First-principles data

Crystal & Symmetry & Method & Result \\
\hline
Zr₂RhAu₆ & C2/m, #12 & r2SCAN & ωp 3.51 eV; rms electron group velocity at EF 4.67 ×10⁵ m/s; ρ0 × λ 20.7 ×10⁻¹⁶ Ω m²; ħω_p,min 3.00 eV; maximum plasma frequency 4.03 eV; ρλ product along the best axis 17.2 ×10⁻¹⁶ Ω m² \\
LaCuSn & F-43m & r2SCAN & ωp 0.70 eV; rms electron group velocity at EF 2.73 ×10⁵ m/s; ρ0 × λ 295 ×10⁻¹⁶ Ω m² \\
Bi2MgRhO6 & P21/c & r2SCAN & ωp 1.33 eV; rms electron group velocity at EF 2.00 ×10⁵ m/s; ρ0 × λ 58.4 ×10⁻¹⁶ Ω m²; ħω_p,min 1.00 eV; maximum plasma frequency 1.59 eV; ρλ product along the best axis 41.5 ×10⁻¹⁶ Ω m² \\
SrGaAl₃ & I4mm, #107 & r2SCAN & ωp 4.17 eV; rms electron group velocity at EF 7.43 ×10⁵ m/s; ρ0 × λ 22.4 ×10⁻¹⁶ Ω m²; ħω_p,min 2.54 eV; maximum plasma frequency 4.78 eV; ρλ product along the best axis 17.8 ×10⁻¹⁶ Ω m² \\
ScAu3Zn2 & P-3m1 & r2SCAN & ωp 5.39 eV; rms electron group velocity at EF 7.30 ×10⁵ m/s; ρ0 × λ 13.1 ×10⁻¹⁶ Ω m²; ħω_p,min 4.33 eV; maximum plasma frequency 5.84 eV; ρλ product along the best axis 11.2 ×10⁻¹⁶ Ω m² \\
TiVMo4 & C2/m & r2SCAN & ωp 6.41 eV; rms electron group velocity at EF 6.05 ×10⁵ m/s; ρ0 × λ 7.73 ×10⁻¹⁶ Ω m²; ħω_p,min 5.30 eV; maximum plasma frequency 6.94 eV; ρλ product along the best axis 6.67 ×10⁻¹⁶ Ω m² \\
Sc₂RhGe₂ & P4/mbm, #127 & r2SCAN & ωp 3.22 eV; rms electron group velocity at EF 3.65 ×10⁵ m/s; ρ0 × λ 17.8 ×10⁻¹⁶ Ω m²; ħω_p,min 2.90 eV; maximum plasma frequency 3.78 eV; ρλ product along the best axis 12.7 ×10⁻¹⁶ Ω m² \\
La₂PN₄ & Pnma, #62 & r2SCAN & ωp 1.40 eV; rms electron group velocity at EF 1.54 ×10⁵ m/s; ρ0 × λ 41.6 ×10⁻¹⁶ Ω m²; ħω_p,min 1.10 eV; maximum plasma frequency 1.66 eV; ρλ product along the best axis 29.8 ×10⁻¹⁶ Ω m² \\